First-principles data

[PBEsol] SnIn₃Cu₁₂ (No. 123): density of states N(E) averaged over approximately E_F ± 0.4 eV = 0.296 states/eV per atom
[r2SCAN] Sn₄P₅N₃ (No. 146): density of states N(E) averaged over approximately E_F ± 0.4 eV = 0.191 states/eV per atom
[LDA] Ge₅Se₅S (No. 8): density of states N(E) averaged over approximately E_F ± 0.4 eV = 0.408 states/eV per atom
[OFR2] Y₆As₂Sb₃Bi (No. 12), biaxial ε_∥ = -1.5%, (001) plane: density of states N(E) averaged over approximately E_F ± 0.4 eV = 0.137 states/eV per atom
[MGGAC] VTiO₄ (No. 109): density of states N(E) averaged over approximately E_F ± 0.4 eV = 0.287 states/eV per atom, spin polarization near E_F = 99.99 %, maximum local spin moment = 1.063 Bohr magnetons
[PBEsol+SOC] GaCu₂AgS₄ (No. 31), uniaxial strain ∥ [001]: -1%: density of states N(E) averaged over approximately E_F ± 0.4 eV = 0.667 states/eV per atom
[PBEsol] In₃Au₂Ni₆Pd (No. 156): density of states N(E) averaged over approximately E_F ± 0.4 eV = 0.883 states/eV per atom
[N12] Sc₂Y₃SiTe₅ (No. 12), biaxial ε_∥ = -0.8%, (010) plane: density of states N(E) averaged over approximately E_F ± 0.4 eV = 0.310 states/eV per atom
[WC] HgSn₂Pb₃Te₆ (No. 12): density of states N(E) averaged over approximately E_F ± 0.4 eV = 0.278 states/eV per atom
[r²SCAN+SOC] PtPdV (No. 47): density of states N(E) averaged over approximately E_F ± 0.4 eV = 0.744 states/eV per atom
[r²SCAN+D3(BJ)-ATM] GaPdCa (No. 14), biaxial ε_∥ = +3%, (100) plane: density of states N(E) averaged over approximately E_F ± 0.4 eV = 0.378 states/eV per atom, strain energy = 8.742 meV/atom, average of the two in-plane principal stresses (tension taken as positive) = 2.153 GPa
[HISS+SOC] Pt₃PdSi₄ (No. 2), uniaxial strain ∥ [100]: -4.5%: density of states N(E) averaged over approximately E_F ± 0.4 eV = 0.197 states/eV per atom
[PBEsol] Mo₃CrV₈ (No. 12), biaxial ε_∥ = +0.5%, (100) plane: density of states N(E) averaged over approximately E_F ± 0.4 eV = 1.162 states/eV per atom, strain energy = 0.744 meV/atom, average of the two in-plane principal stresses (tension taken as positive) = 1.400 GPa
[r2SCAN] Ir₃Fe (No. 221), uniaxial strain ∥ [001]: +1.6%: density of states N(E) averaged over approximately E_F ± 0.4 eV = 0.942 states/eV per atom, maximum local spin moment = 3.199 Bohr magnetons, strain energy = 2.978 meV/atom, uniaxial stress (tension positive) = 4.320 GPa
[PBEsol] La4Pd3Rh (P-1), +2% biaxial strain in the (001) plane: density of states N(E) averaged over approximately E_F ± 0.4 eV = 0.694 states/eV per atom, strain energy = 4.938 meV/atom, average of the two in-plane principal stresses (tension taken as positive) = 1.627 GPa
[WC] Pb₅Se₅O (No. 12): density of states N(E) averaged over approximately E_F ± 0.4 eV = 0.491 states/eV per atom
[HISS] RaRbF₆ (No. 147) (remark: doubtful: the cells may differ in a second way, such as a distortion that only some of them made, so their differences needn't come from the stated change): density of states N(E) averaged over approximately E_F ± 0.4 eV = 0.526 states/eV per atom
[PBEsol] CrTa₂Ba₃O₉ (No. 164): density of states N(E) averaged over approximately E_F ± 0.4 eV = 0.132 states/eV per atom, spin polarization near E_F = -78.51 %, arithmetic mean of the Voigt and Reuss shear moduli = 105.0 GPa, polycrystalline Young's modulus (Hill) = 263.0 GPa, second-order elastic constant C11 = 313.6 GPa, second-order elastic constant C12 = 105.9 GPa
[r2SCAN] Al₃Zn₄Rh₄Ir₄Ge (No. 111): density of states N(E) averaged over approximately E_F ± 0.4 eV = 0.222 states/eV per atom
[r²SCAN+rVV10] CoCaGe (No. 62), under 6 GPa: density of states N(E) averaged over approximately E_F ± 0.4 eV = 0.676 states/eV per atom, enthalpy with the P4/nmm phase taken as zero = 51.70 meV/atom
[LDA] AlGa₂NAs₂ (No. 156): density of states N(E) averaged over approximately E_F ± 0.4 eV = 0.095 states/eV per atom
[r2SCAN] ZrB₁₂ (No. 225), biaxial ε_∥ = -1.2%, (111) plane: density of states N(E) averaged over approximately E_F ± 0.4 eV = 0.094 states/eV per atom, strain energy = 4.654 meV/atom, average of the two in-plane principal stresses (tension taken as positive) = -8.197 GPa
[PBEsol] BaIn (I4/mmm): density of states N(E) averaged over approximately E_F ± 0.4 eV = 0.735 states/eV per atom, energy difference ΔE with respect to the P1̄ phase = -9.40 meV/atom
[mBEEF] Zn4SiGe3As8 (C2): density of states N(E) averaged over approximately E_F ± 0.4 eV = 0.077 states/eV per atom
[HSE06] Zn₁₂Mn (No. 204): density of states N(E) averaged over approximately E_F ± 0.4 eV = 0.292 states/eV per atom, spin polarization near E_F = -5.84 %, maximum local spin moment = 4.025 Bohr magnetons
[AM05] Ga₇N₅P₂ (No. 160): density of states N(E) averaged over approximately E_F ± 0.4 eV = 0.062 states/eV per atom
[PBEsol] GaIn₅N₃As₃ (No. 8): density of states N(E) averaged over approximately E_F ± 0.4 eV = 0.148 states/eV per atom
[r2SCAN] Cr₅B₃ (No. 140), (001) plane strained biaxially by +1.5%, remaining dimensions unchanged: density of states N(E) averaged over approximately E_F ± 0.4 eV = 0.777 states/eV per atom, strain energy = 9.291 meV/atom, average of the two in-plane principal stresses (tension taken as positive) = 10.57 GPa
[rev-vdW-DF2] NbW₃Se₈ (No. 187): density of states N(E) averaged over approximately E_F ± 0.4 eV = 0.254 states/eV per atom
[PBEsol] Cd₆SSeTe₄ (No. 164): density of states N(E) averaged over approximately E_F ± 0.4 eV = 0.309 states/eV per atom
[TASK] Fe3AlSiGe (P4mm): density of states N(E) averaged over approximately E_F ± 0.4 eV = 0.575 states/eV per atom
[r²SCAN+D3(BJ)] WTaS₂Te₂ (No. 156), (0001) plane strained biaxially by -3.6%, remaining dimensions unchanged (remark: doubtful: the average over energy may be far from the value at the Fermi level itself, and can even change the other way): density of states N(E) averaged over approximately E_F ± 0.4 eV = 0.486 states/eV per atom